DFT results

Task: estimate the DFT-PBEsol result for orthorhombic dicadmium stannate (No. 55) (shear strain of +2.4% between the [001] and [010] directions).
Answer: lowest optical phonon at the zone centre (negative if imaginary) 73.60 cm⁻¹